According to r²SCAN+rVV10, the band of the Si-O stretch of OH bonded to Hf and Si (one mode per cell) at the reacting site after the step Ge-O-H* + Hf(NMe2)4 → Ge-O-Hf(NMe2)3* + HNMe2 (earlier: GeCl4 binds at O-H and loses Cl as HCl, then H2O replaces the grafted group's Cl with OH, releasing HCl (three times)) on SiO$_2$(101) (α-cristobalite, 4.9 single silanols/nm²) (1.6 nm² cell) (remark: the product may have lower forms) has an avg. bond length (stretching bonds) of 1.653 Å and a bond-parallel Cartesian force constant k$_∥$ between the two bonded atoms of 22.0 eV/Å². At the DD-r²SCAN level, a F–Ga defect pair ($\mathrm{F_{C}}$–$\mathrm{Ga_{Si}}$) in 4H-silicon carbide [P6$_3$mc, hexagonal] (in its lowest form at each charge) (remark: not checked against measurements) shows a lowest diagonal component of the elastic dipole tensor in its principal axes, for charge state +2 and a Fermi level at the valence band edge (positive if it swells the crystal) of 6.3 eV, an elastic dipole P$_{mid}$ (intermediate eigenvalue, positive for outward expansion of the crystal), charge +2, E$_F$ = VBM of 11.7 eV and a maximum principal elastic dipole, charge +2, E$_F$ − E$_{VBM}$ = 0 (positive for expansion) of 12.6 eV. At the DLPNO-CCSD(T)/CBS//B3LYP-D4 plus ωB97M-V/SMD solvation level, the aq. reaction producing H$_2$S + CdCl(OH)(H$_2$O)$_2$ from HCl + Cd(OH)(SH)(H$_2$O)$_2$ (undissociated molecules at 1 mol/L in pure water, no explicit solvent) (remark: checked against only a few measurements) shows a reaction free energy at 25 °C of -45.4 kJ/mol. At the ωB97M-V//ωB97X-D3(BJ) level, the complex of Ta(N(CH$_3$)$_2$)4I with HN(CH$_3$)$_2$ formed in the gas-phase protolysis of Ta(N(CH$_3$)$_2$)5 by HI (singlet) (remark: not checked against measurements) shows a H − H(separated reactants) at 298 K of -147.7 kJ/mol.